First-principles data

When a Ge interstitial in orthorhombic magnesium germanium nitride (Pna2$_{1}$) (under the most favorable growth conditions for the defect) is calculated with r2SCAN with HSE06 band edges, the formation energy with Fermi level at valence band top (charge -2) is 15.34 eV.